Simulation summary

Within r2SCAN+rVV10, a surface Rh atom (bonded to 9 Rh, and to F of the adsorbate; level with the adsorbate-free surface's top heavy atom; one of 7 alike) beside the adsorbed product of the step MoF6 → MoF5* + F* on bare Rh(111) (coverage 1.01 per nm²) (remark: the product may have lower forms) is found to have a minimum Rh–Rh bond length of 2.63 Å, a maximum bond distance r_max(Rh–Rh) of 2.78 Å and a d(Rh–F_ads) of 2.27 Å.